First-principles data

crystal  method  remark  smallest bond length between Al of the adsorbate and Ru of the surface [angstrom]  minimum Al-Al bond length between adsorbate and surface [angstrom]  smallest bond length between N of the adsorbate and Ru of the surface [angstrom]  smallest bond length between C of the adsorbate and Ru of the surface [angstrom]  d_Al–N of the adsorbed species [angstrom]  d_C–N of the adsorbed species [angstrom]
CpAl(N(CH3)2)2 on Al/Ru-terminated RuAl(110)  rev-vdW-DF2  an adsorbate's ring lies on the surface, and has nearly left its metal  2.62  2.63  2.28  2.23  1.90  1.47